First-principles data

According to DD-PBE0, interstitial F in amorphous InGaZnO4 of low density (5.24 g/cm³) (at a site where it rests at charge -1 as a fluoride ion, with F bonded to Ga at 1.85 Å, Zn at 2.17 Å, Fermi level at the conduction band minimum, against ½F2) (remark: a learned potential made the glass; not checked against measurements; one site in one model) has an E_f (q = -1) of -4.20 eV.
According to rev-vdW-DF2//r2SCAN+rVV10, the reaction Sn* + F* + Hacac(g) → Sn(acac)* + HF(g) at a top Sn atom (originally bonded to 6 F) on (001) SnF4 surface (surface area of 1.65 nm² per cell) (remark: not checked against measurements) has a reaction energy for uptake of the ligand of -0.54 eV.
According to r2SCAN+rVV10, one CH4 molecule in Si4O5N2 (amorphous) (at one cell's bottleneck, in a ring of 9 Si, 2 N and 7 O atoms, centred 1.94 Å from the nearest atom of the undisturbed glass, closest contact H to N 2.05 Å, at the transition state) (remark: a learned potential made the glass) has a total Bader charge of the molecule of 0.00 e, a r_max (longest bond in the molecule) of 1.087 Å, a displacement of the most displaced atom of the amorphous host of 0.61 Å and an E_strain (glass) of 1.27 eV.
According to ωB97X-D3(BJ), the first-order saddle point on the gas-phase potential energy surface for MoOCl4 + C6H5OH → MoO(OC6H5)Cl3 + HCl (singlet path; second reactant: a molecular model of a phenolic hydroxyl; surface modeled: an oxidised carbon mask, or a resist) has an interatomic distance R(Mo-Cl) of the cleaving bond of 2.79 Å, a MBO of the breaking Mo–Cl bond of 0.49, an interatomic distance R(H-O) of the cleaving bond of 1.26 Å, a MBO of the breaking H–O bond of 0.35, an interatomic distance R(Mo-O) of the incipient bond of 2.05 Å and a forming-bond Mo-O Mayer BO of 0.59.
At the hybrid DFT (HSE06) level, Gd_In in InAl7N8 (#8) (atomically ordered alloy) shows a highest stable defect charge state of 1 e and a minimum stable charge q_min of 0.00 e.
According to ωB97X-D3(BJ), gaseous BCl2(StBu) (name: (tert-butanethiolato)dichloroborane) has a shortest center-to-ligand B-Cl distance of 1.753 Å, a longest center-to-ligand B–Cl distance of 1.758 Å, a R_B–S of 1.773 Å, a Cl–B–Cl valence angle of 117 deg, a smallest ∠(Cl–B–S) of 115 deg and a widest Cl–B–S angle of 128 deg.
At the ωB97M-V//PBE0-D3(BJ) level, the gas-phase reaction Mg(OAc)2 → Mg(OAc) + OAc (remark: not checked against measurements) shows a BDE at 298 K of 551.7 kJ/mol, a reaction Gibbs free energy at 298 K and 1 bar of 491 kJ/mol, a reaction Gibbs free energy at 500 K and 1 bar of 448 kJ/mol and a reaction Gibbs free energy at 700 K and 1 bar of 405 kJ/mol.
At the DFT (r2SCAN) level, H at the Cu(111)/α-quartz SiO2(0001) coincidence interface with O-terminated SiO2 (one impurity atom per 0.66 nm², near-coincidence match of 4:1 surface cells, in-plane rotation 0°, misfit accommodated by straining SiO2 2.8% and 2.8%) (remark: this method missed its lab check; an idealized interface, with no sites tried inside the SiO2; the conductor would break within itself first; the bare oxygen-rich face may have a lower form) shows a Rice-Wang ΔW_sep per solute, solute retained on the cleaved Cu surface (< 0 embrittling) of -0.11 eV and a ΔW_sep per unit area, solute staying with the Cu slab on separation of -0.03 J/m².
According to r2SCAN ΔSCF, Sn_Si–Mg_Si in quartz (SiO2) (#154) (charge -2, atom: Sn with 4 O at 1.87 to 1.96 Å, part of the defect) (remark: such values missed their lab check, which had only other elements) has a Sn 3d XPS chemical shift vs. Sn on the Si site (q = 0) of -2.39 eV, an initial-state Sn 3d binding-energy shift with respect to the Sn_Si defect with charge 0 of -2.33 eV and a final-state relaxation contribution to the Sn 3d BE shift (reference: Sn on the Si sublattice at charge 0) of -0.06 eV.
According to RPBE, the Σ97 (5 5 12)[1-10] symmetric tilt grain boundary in bcc W (remark: the same calculation in r2SCAN missed its lab check) has a γGB of 1.889 J/m².
According to ωB97M-V//ωB97X-D3(BJ), the gas-phase ion-pair formation e⁻ + InMe3(OMe2) → InMe2(OMe2)⁺ + CH3⁻ + e⁻ (remark: not checked against measurements) has an Eth (thermochemical, 0 K) of 7.81 eV.
At the hybrid DFT (HSE06) level, O_i–H_i in beta-Ga2O3 (energetically preferred configuration in each charge state) (remark: not checked against measurements) shows a relaxation volume at charge +1, Fermi level at the top of the valence band of 10.8 Å^3, a relaxation volume at charge +1, Fermi level at the bottom of the conduction band of 18.3 Å^3, a slope of defect formation energy vs. (001) biaxial tensile strain, charge state +1, Fermi level at VBM of -186 meV/% and a linear coefficient of E_f(ε) for uniaxial stress in the [100] direction, ε > 0 in tension, charge state +1, εF at the VBM of -18 meV/%.